Calculated properties

Compound & Space group & Functional & Result \\
\hline
S3Ti & P21/m & r²SCAN+D3(BJ) & Ti–neighbour distance averaged over the 8 closest atoms 2.515 Å \\
Al4NbRh2Ru4Ti & C2/m & r2SCAN & Ti–neighbour distance averaged over the 8 closest atoms 2.619 Å; Nb–neighbour distance averaged over the 8 closest atoms 2.623 Å \\
HfTiNi2Si8 & P2/m & r2SCAN & Ti–neighbour distance averaged over the 8 closest atoms 2.676 Å; Hf–neighbour distance averaged over the 8 closest atoms 2.708 Å \\